First-principles data

| crystal | case | theory | remark | result |
|---|---|---|---|---|
| amorphous InGaZnO4 of low density (5.53 g/cm³) | In atom (bonded to 5 O at 2.06 to 2.29 Å), defect-free, quenched sample 6 | r2SCAN with semicore states | such values missed their lab check, which had only other elements; a learned potential made the glass | indium-115 quadrupolar coupling C_Q 242 MHz |
| adsorbate-free Mo (110) facet | C atom (in C6H18HfN3; bonded to 3 H and N; C-N 1.45 Å) of the adsorbed product of the step Hf(NMe2)4 → Hf(NMe2)3* + NMe2*, coverage 0.89 per nm² | r2SCAN ΔSCF on r2SCAN+rVV10 geometries | not checked against measurements; the product may have lower forms; the hole is probably overscreened in this small cell; a charge-transfer final state, so the main line may lie higher | BE(C 1s) + Φ(adsorbate-free surface) − BE(C 1s, C bonded to 3 H and N in Hf(NMe2)4 gas) -0.46 eV; final-state (screening) part of the C 1s shift (relative to C bonded to 3 H and N in gaseous Hf(NMe2)4, after adding the adsorbate-free surface's work function) -1.71 eV |